Compound	Symmetry	Case	Functional	Remark	Result
free-standing rock-salt (Fm-3m) ZnO(110) slab with 9 cation layers	-	uncovered surfaces	r2SCAN+rVV10	not checked against measurements	effective coordination number in cation layer 1 (counted from the surface, mean of both faces) 3.9; effective coordination number in cation layer 2 (counted from the surface, mean of both faces) 5.8; effective coordination number in cation layer 3 (counted from the surface, mean of both faces) 6.0; effective coordination number in cation layer 4 (counted from the surface, mean of both faces) 6.0; effective coordination number in cation layer 5 (counted from the surface, mean of both faces) 6.0
gas-phase reaction AlCl2(OEt) → AlCl(OEt) + Cl	-	-	PBE0-D3(BJ)	not checked against measurements	bond dissociation enthalpy at 298 K 476.0 kJ/mol; reaction entropy at 298 K and 1 bar 135 J/(mol K)
dissociative attachment process e + NbO2Br → O⁻ + NbOBr in the gas phase	-	-	ωB97M-V//ωB97X-D3(BJ)	not checked against measurements; unsure, as CCSD(T) disagrees	thermochemical threshold energy at 0 K 5.10 eV
single N-for-O substitution in an amorphous oxide with cation composition In:Ga:Zn = 5:1:6	-	O site, original bond lengths 1.82 Å (Ga), 1.85 Å (Zn), 2.06 Å (In)	HSE06 (relaxed in HSE06)	a learned potential made the glass; not checked against measurements, and a related check on crystals missed; the RPA puts such levels lower in energy; one site in one model	transition level below conduction band (+1/-1) 0.46 eV
monoclinic Au-Al compound AuAl	P2_1/m, #11	Au-rich by 0.2 at.%, β = 92°	PBEsol + dilute-defect thermodynamics	the same calculation in r2SCAN missed its lab check on diffusion in compounds	effective activation energy at 300 °C of diffusion by the Al vacancy, formation plus migration (along b) 1.16 eV; effective activation energy at 300 °C of diffusion by the Au interstitial, formation plus migration (along b) 1.63 eV
an extra Cu atom in amorphous MgSiO3	-	charge +1, mean over cells	RPA on r2SCAN's orbitals	not checked against measurements; a learned potential made the glass; from 1 of 2 cells	change from r2SCAN in the barrier to migrate 10 Å from its lowest site 0.07 eV
slab model of the tetragonal Hf0.5Zr0.5O2 (100) surface (P42/nmc, free-standing, 8 cation layers)	-	uncapped, strained -3% along both in-plane axes, Hf and Zr each occupying every other cation plane, face indexed on a 3.6 × 3.6 × 5.2 Å lattice	r2SCAN+rVV10	this method missed its lab check; the film left that phase as it relaxed, and what it became depends on the search	change from the bulk in the spacing between cation layers 7 and 8 (counted from the face with the higher vacuum level) -12.1 %
*CHCHCHC + *O → *CCHCHC + *OH on Ru(0001)	-	-	harmonic transition-state theory on RPBE//rev-vdW-DF2	-	log10 of the forward rate constant in s⁻¹ (200 °C, per site at unit coverages) -1.5; log10 of the forward rate constant in s⁻¹ (300 °C, per site at unit coverages) 1.1; log10 of the forward rate constant in s⁻¹ (400 °C, per site at unit coverages) 2.9; log10 of the backward rate constant in s⁻¹ (300 °C, per site at unit coverages) 4.5
gaseous FeOCl2	-	name: dichlorooxoiron	ωB97X-D3(BJ)	-	Hirshfeld charge on the Fe atom 0.54 e; Hirshfeld charge on the O atom -0.21 e; Hirshfeld charge on each Cl atom -0.16 e; Hirshfeld spin population on the Fe atom 3.19; Hirshfeld spin population on the O atom 0.50; Hirshfeld spin population on each Cl atom 0.15
one Li atom on free-standing pristine monolayer 1H-WSe2, at 4% biaxial tension	-	where it lands	r2SCAN+rVV10	the spin state depends on the k-mesh	Hirshfeld moment of Li 0.00 μB; net spin moment 1 μB
non-crystalline SiO2 with 4.1 surface OH groups per square nanometer	-	reaction [C2H2N3]* + HfCp(NMe2)3 → NMe2* + [C2H2N3]Hf(C5H5)(NMe2)2 (HfCp(NMe2)3 = (cyclopentadienyl)tris(dimethylamido)hafnium) at a full inhibitor layer of 1,2,4-triazole (bound by triazole + OH* → C2H2N3* + H2O; 3.4 per nm²), less one molecule per cell,, slab cell with a surface area of 1.45 nm²	r2SCAN+rVV10	an unconfirmed saddle; one patch of a glass that a learned potential made; the slab has a lower form	Bader charge of the reacting Si atom at the transition state 3.29 e; Bader charge of the reacting Hf atom at the transition state 2.34 e
MoO2Cl2 adsorbed on Mo(110) with an Si precoverage of 16.9 nm⁻²	-	lateral cell area: 1.12 nm²	optB88-vdW//rev-vdW-DF2	the same calculation in rev-vdW-DF2 missed its lab check on clean surfaces; the surface itself rearranges; the layer rearranges into a higher form than its reference, and a lower one may exist; a ligand has nearly left the adsorbed molecule; it may split as it lands	change in adsorption energy from the clean surface (positive if weaker) 3.00 eV
thermal ALD of TiSi on Si-terminated TiSi(210) (axes b < c < a) from TiCl4, then SiHCl3, then H2	-	doses: 10 Pa for 2 s then 100 Pa for 10 s then 100 Pa for 10 s, with 5 s purges	a mean-field microkinetic model on r2SCAN+rVV10//rev-vdW-DF2 (worse than guessing on published processes)	this model missed its lab check; no growth of TiSi; that may be false, as this functional puts deposition too far uphill; the amount may depend on the film's assumed reach; not yet steady	net Si growth per cycle (200 °C) 0.0061 atoms/nm²; net Ti growth per cycle (200 °C) 0.00 atoms/nm²
amorphous Ga-Zn mixed oxide with a molar Ga-to-Zn ratio of 1:2	-	Zn atom (bonded to 4 O; 3.13 Å from the defect) at interstitial H (charge -1; as H on metal; nearest metals Zn at 1.7 Å, Zn at 1.7 Å, Zn at 2.8 Å, Ga at 2.8 Å and Zn at 3.1 Å)	LAK on r2SCAN geometries	such values missed their lab check; a learned potential made the glass; usually not the lowest form at this charge	quadrupole coupling C_Q of ⁶⁷Zn 31.5 MHz
amorphous Ga-Zn oxide (Ga:Zn = 5:1)	-	O atom (bonded to 2 Ga and 1 Zn at 1.82 to 1.96 Å), defect-free, quenched sample 1	r²SCAN	such values missed their lab check; a learned potential made the glass	quadrupole coupling C_Q of ¹⁷O 4.55 MHz; field-gradient asymmetry η 0.20
the gas-phase reaction ZrMe3 → ZrMe2 + Me	-	-	a collision-limit estimate on r2SCAN-D4//PBE0-D3(BJ)	not checked against measurements; a ground state's spin is unsure	log10 of an upper bound on the high-pressure rate constant in s⁻¹ (200 °C) -15.8; log10 of an upper bound on the high-pressure rate constant in s⁻¹ (300 °C) -10.1; log10 of an upper bound on the high-pressure rate constant in s⁻¹ (400 °C) -6.1
monoclinic P21/c ZrO2 with 12.5% cation-site Y doping and 3.12% of O sites vacant for charge compensation	-	ε_xx = ε_yy = +2% referred to the polar phase's (001) plane, this phase's own lowest-energy orientation, one SQS realization, Zr28Y4O62	r2SCAN+rVV10	not checked against measurements	shortest edge of the pseudocubic cell 5.182 Å; middle edge of the pseudocubic cell 5.203 Å; longest edge of the pseudocubic cell 5.388 Å
bare Nb(110) facet	-	reaction MoCl5 → MoCl4* + Cl* (dissociative adsorption), lateral cell area of 1.23 nm²	r2SCAN+rVV10	-	zero-point correction to the adsorption energy before reaction 0.03 eV
dissociative attachment process e + IrOCl3 → O⁻ + IrCl3 in the gas phase	-	-	ωB97M-V//ωB97X-D3(BJ)	not checked against measurements; unsure, as CCSD(T) disagrees	thermochemical threshold energy at 0 K 2.19 eV
H/Si(100)-(2×1) at one H per dimer atom	-	reaction SiH3(NSi2H6) → SiH3* + NSi2H6* (opening one of the surface's Si-Si bonds), 1.18 nm² surface unit cell, gas-phase pressure of 10 Pa	transition-state theory on rev-vdW-DF2//r2SCAN+rVV10	this method missed its lab check on sticking probabilities; with estimated vibrations	log10 of the rate constant of the reaction from the adsorbed state in s⁻¹ (250 °C) -5.9
Al(CH3CH(CH2)CH3)2(CH3) adsorbed on Al-terminated Al3Ta(110)	-	-	detailed balance with unit sticking on optB88-vdW//rev-vdW-DF2	the same calculation in rev-vdW-DF2 missed its lab check on binding energies; a bond is so stretched that an adsorbate may be little more than its pieces	log10 of the desorption rate constant in s⁻¹ (200 °C) 4.2; log10 of the desorption rate constant in s⁻¹ (300 °C) 6.9; log10 of the desorption rate constant in s⁻¹ (400 °C) 8.7
fragmentation of adsorbed Ir(C2H4) into one Ir adatom and adsorbed C2H4 on Ir(111) already carrying 3.9 I adatoms per square nanometer	-	lateral cell area: 1.03 nm²	RPBE//rev-vdW-DF2	this method puts whole depositions too far uphill	reaction energy (each species adsorbed separately) 0.80 eV
PtAl	P213	free-standing 1.58 nm diameter [100] nanowire, 66 atoms per repeat, as Al33Pt33, 300 K, current along the wire	RPBE on rescaled r2SCAN geometries	not checked against measurements; the k-mesh may miscount a channel	ballistic conductance 5.02 G₀; ballistic conductance per cross-sectional area 0.193 ×10¹⁵ S/m²; ratio to the bulk's ballistic conductance per area 0.833; ratio to the bulk's conductivity (at the same constant relaxation time) 0.490
Sn-alloyed polar Pca2₁ ZrO2 with Sn on 25% of cation sites	-	fully relaxed, one Zr24Sn8O64 special quasirandom structure (SQS), single-domain, x_1 along the long axis and x_3 along P, with P referenced to fluorite	GGA-PBEsol	not checked against measurements	piezoelectric constant e33 -2.96 C/m²; piezoelectric constant e31 -4.52 C/m²; piezoelectric constant e32 -2.74 C/m²; piezoelectric constant e15 -0.68 C/m²; piezoelectric constant e24 0.32 C/m²
gas-phase reaction SnMe3(OMe) → SnMe2(OMe) + Me	-	-	CCSD(T)//PBE0-D3(BJ)	-	bond dissociation enthalpy at 298 K 289.9 kJ/mol
CH2NCHC adsorbate on the Co/Si-terminated CoSi(100) facet	-	-	rev-vdW-DF2	-	net Bader charge on the adsorbate -2.15 e; work function change on adsorption (one adsorbate per 1.17 nm²) -0.32 eV; highest harmonic wavenumber of the adsorbate 3029 cm-1
Al2O3/GaN(0001)	-	O atom (bonded to 2 Al at 1.80 to 1.81 Å and 1 Ga at 2.05 Å; 1.5 Å from the defect's centre; 0.8 Å into the amorphous Al2O3 from the interface at the Ga face (0001) of GaN) at an O vacancy (charge +2; 0.8 Å into the amorphous Al2O3 from the interface at the Ga face (0001) of GaN) in a stack	PBEsol ΔSCF on HSE06 geometries	atoms' shifts narrowly missed their lab check; one small model of the interface; the glass has partly ordered; includes a wider rearrangement of the stack	core-level O 1s binding-energy shift (relative to the same atom without the defect) 1.59 eV; initial-state part of the O 1s shift (relative to the same atom without the defect) 1.81 eV; final-state (screening) part of the O 1s shift (relative to the same atom without the defect) -0.22 eV
a-InGaZnO (In:Ga:Zn = 2:3:1)	-	O atom (bonded to 1 In and 2 Ga; 2.84 Å from the defect) at an O vacancy holding one H (charge +1; as H on metal; the missing O was bonded to 2 In, 1 Ga and 1 Zn; nearest metals Ga at 1.8 Å, In at 2.1 Å, Zn at 2.5 Å, In at 2.5 Å and In at 3.6 Å)	HSE06 on r2SCAN geometries	such values missed their lab check; a learned potential made the glass	quadrupole coupling C_Q of ¹⁷O 5.17 MHz
amorphous InGaZnO4 with a low mass density of 4.75 g cm⁻³	-	O atom (bonded to 2 Ga and 1 Zn; 2.78 Å from the defect) at an O vacancy holding two H (charge +2; as one H on metal and a hydroxyl; the missing O was bonded to 2 In and 1 Ga; nearest metals Ga at 1.7 Å, In at 2.0 Å, In at 2.4 Å, Ga at 3.3 Å and Zn at 3.8 Å)	HSE06 on r2SCAN geometries	such values missed their lab check; a learned potential made the glass	quadrupole coupling C_Q of ¹⁷O 5.55 MHz
OCHNCHO(ads) → OCHNCO(ads) + H(ads) on the Cu(111) surface	-	-	RPBE//rev-vdW-DF2	not checked against measurements	reaction energy (each species adsorbed separately) 1.01 eV
a free-standing (110) film of 4 cation layers cut from rutile (P42/mnm) GeO2	-	2×1 cell, with 5 H2O taken up on each face per 36 Å² cell	r2SCAN+rVV10	not checked against measurements	mean bond length in cation layer 1 (counted from the surface, mean of both faces) 1.889 Å; mean bond length in cation layer 2 (counted from the surface, mean of both faces) 1.887 Å
Nb2InC MAX phase	P63/mmc	r2SCAN structure	PBEsol + Boltzmann transport with a constant mean free path	not checked against measurements	transverse orbital magnetoresistance Δρ/ρ (averaged over three axes, with field times mean free path at 100 T nm) 1.0 %; transverse orbital magnetoresistance Δρ/ρ (averaged over three axes, with field times mean free path at 1000 T nm) 29 %; longitudinal orbital magnetoresistance Δρ/ρ (averaged over three axes, with field times mean free path at 100 T nm) 0.53 %; longitudinal orbital magnetoresistance Δρ/ρ (averaged over three axes, with field times mean free path at 1000 T nm) 13 %